r²SCAN run on tantalum disulfide, indium dopant on a tantalum site (In_{Ta}) in a sheet, 25% In doping (remark: doubtful: differences from other cells or methods may come from unequal k-meshes, smearings or other settings) finished: work function = 5.33 eV
PBE run on Nb₂CN (space group Imm2, #44), (100) surface plane, film thickness 6.0 Å finished: work function = 3.94 eV
PBEsol run on silver, (111) surface plane, film thickness 7.2 Å finished: work function = 4.62 eV; vs lab value: work function 4.46 eV (single crystal, (111) face)
PBEsol run on ReCoB (space group Pnma, #62), (100) surface plane, film thickness 11.1 Å finished: work function = 5.36 eV
PBEsol run on zinc blende gallium bismuthide, (110) surface plane, film thickness 11.2 Å finished: work function = 4.06 eV
PBE run on ordered NiS₀.₅Se₀.₅ (space group P-6m2, #187), (11-20) surface plane, film thickness 7.1 Å finished: work function = 4.84 eV
PBEsol run on ordered Hf₀.₅Zr₀.₅Se₂, neutral zirconium monovacancy (V_{Zr}) in a sheet, supercell of 24 atoms finished: work function = 5.97 eV
rev-vdW-DF2 run on ScAg, (110) slab, about 10 Å thick, with lithium in place of the outermost scandium finished: work function = 3.56 eV
PBEsol run on CoNi (space group R-3m, #166), (10-10) surface plane, film thickness 5.6 Å finished: work function = 4.82 eV
LDA run on Ti₄CN₃ (space group R-3m, #166), (11-20) surface plane, film thickness 7.5 Å finished: work function = 3.68 eV
PBEsol run on bismuth antimonide (space group P2/c, #13), (001) surface plane, film thickness 9.6 Å finished: work function = 4.32 eV
PBEsol run on Ga₃Te₂Se, antimony dopant on a tellurium site (Sb_{Te}) (site 4 of 4) in a sheet, sublattice concentration 1/12 finished: work function = 5.05 eV
RPBE run on Mo₂CoS₄ (space group C2/m, #12), (100) surface plane, film thickness 16.9 Å finished: work function = 3.22 eV
AM05 run on BiNbTe₄ (space group Imma, #74), (110) surface plane, film thickness 8.5 Å finished: work function = 4.87 eV
LDA run on MoReS4, neutral Re vacancy in a sheet, 36-atom cell finished: work function = 5.18 eV
PBEsol+D3 run on ordered Mg₀.₂₅Cd₀.₇₅S (space group P2₁/m, #11), (010) surface plane, film thickness 5.7 Å finished: work function = 4.66 eV